α-cristobalite SiO₂(101) at a hydroxyl coverage of 4.9 nm⁻² (one OH per silanol Si), reaction O-H* + NbCl5 → O-NbCl4* + HCl (first ligand exchange), slab area 1.63 nm² per cell by transition-state theory on HSE06-D3(BJ)//r2SCAN+rVV10 with a CCSD(T) cluster correction (remark: r2SCAN+rVV10 missed its lab check on barriers) → base-10 logarithm of the forward reaction rate (s⁻¹ per vacant site) for the gaseous reactant at 1 Torr and 300 °C 4.4, base-10 logarithm of the forward reaction rate (s⁻¹ per vacant site) for the gaseous reactant at 1 Torr and 400 °C 3.7, log10(kf/s⁻¹) at 100 °C starting from the adsorbed pre-reaction complex 5.0, log10(kf/s⁻¹) at 200 °C starting from the adsorbed pre-reaction complex 6.6, log10(kf/s⁻¹) at 300 °C starting from the adsorbed pre-reaction complex 7.6, log10(kf/s⁻¹) at 400 °C starting from the adsorbed pre-reaction complex 8.3
(2×1)-reconstructed Si(001) slab with the remaining surface sites capped by Cl atoms, reaction SiH3CH3(g) → SiH3* + CH3* (dissociative adsorption) at the two atoms of one dimer (bare Si and bare Si), slab area 2.36 nm² per cell by transition-state theory on RPBE//r2SCAN+rVV10 (remark: r2SCAN+rVV10 missed its lab check on barriers; a higher saddle may lie on the way) → base-10 logarithm of the forward reaction rate (s⁻¹ per vacant site) for the gaseous reactant at 1 Torr and 400 °C -9.3, base-10 logarithm of the forward reaction rate (s⁻¹ per vacant site) for the gaseous reactant at 1 Torr and 600 °C -6.8, base-10 logarithm of the forward reaction rate (s⁻¹ per vacant site) for the gaseous reactant at 1 Torr and 800 °C -5.2, base-10 logarithm of the forward reaction rate (s⁻¹ per vacant site) for the gaseous reactant at 1 Torr and 1000 °C -4.0
otherwise hydrogen-covered silicon (001)-(2×1) surface, reaction Ge2H6(g) → Ge2H5* + H* (dissociative adsorption) at the two atoms of one dimer (bare Ge and bare Ge), periodic surface cell, 2.36 nm² by transition-state theory on RPBE//r2SCAN+rVV10 (remark: r2SCAN+rVV10 missed its lab check on barriers) → log₁₀ of the rate of crossing the barrier from the gas, per free site, in s⁻¹, at p = 1 Torr and T = 400 °C -3.5, log₁₀ of the rate of crossing the barrier from the gas, per free site, in s⁻¹, at p = 1 Torr and T = 600 °C -2.3, log₁₀ of the rate of crossing the barrier from the gas, per free site, in s⁻¹, at p = 1 Torr and T = 800 °C -1.5, log₁₀ of the rate of crossing the barrier from the gas, per free site, in s⁻¹, at p = 1 Torr and T = 1000 °C -0.9